Calculated properties

1. B2 ruthenium monosilicide(110) surface, outermost layer RuSi, subsurface RuSi: DFT (r2SCAN) workfunction 4.97 eV
2. cubic YbCu4Cd intermetallic in #216, (100) slab, outermost layer half a layer of Cd, subsurface 2 Cu: DFT (r2SCAN) workfunction 4.13 eV
3. ZrTi2Al4 in I4/mmm, (110) surface, ending in Al over 2 Ti: DFT (r2SCAN) workfunction 4.54 eV
4. rhombohedral strontium chromium oxide Sr3Cr2O8(10-11) surface in #166, outermost layer Sr, subsurface Sr and O: DFT (r2SCAN) workfunction 1.54 eV